Simulation summary

Within r²SCAN, Ge2As2O7 in P-1, #2 is found to have a DOS effective mass m_d* of the conduction band of 2.4 m_e, a conduction band effective density of states N_c at 300 K of 9.3e+19 cm⁻³, an energy offset of the second conduction band from the first of 0.08 eV, a m_h* of 37 m_e, a hole DOS effective mass of 15 m_e and an effective density of states in the valence band at 300 K of 1.5e+21 cm⁻³.

La3AtO7 in Cmcm was studied in r²SCAN, where its distance to the convex hull equals 0.0 meV atom⁻¹, its crystal density equals 6.83 g cm⁻³ and its formation enthalpy with spin-orbit coupling equals -2.679 eV per atom.

BaCu2SnSe4 in Ama2 was studied in r2SCAN+rVV10, where its electron effective mass equals 0.20 m_e.

Within r2SCAN+rVV10, C36H20F4N10O8 in P-1, #2 is found to have a N 2p electron count per atom (filled states) of 2.7, an occupied N 2p band centre relative to the VBM of -6.21 eV, a F 2p electron count per atom (filled states) of 5.0 and an occupied F 2p band centre relative to the VBM of -7.30 eV.

Within r²SCAN, BaNi3Si2 in P63/mmc is found to have a V/N of 16.8 Å³/atom.

Within r²SCAN, Ni6RuGa in Fmmm is found to have a minimum Ni–Ni interatomic distance of 2.41 Å and a nearest-neighbour Ru–Ga distance of 2.52 Å.

Within r²SCAN, RuMgY2 in Pnma, #62 is found to have a width of the energy range where the principal components of Re ε differ in sign of 0.00 eV and a mean imaginary part of the interband dielectric function from 800 to 2500 nm of 38.

CuSnB2O6 in P-1, #2 was studied in r2SCAN+U, where its boron electric field gradient (V_zz) equals 2.76 ×10²¹ V/m², its EFG asymmetry parameter η at the B site equals 0.11, its magnitude of e²qQ/h at the B site equals 2.71 MHz and its B NQR frequency ν_NQR (highest line) equals 1.36 MHz.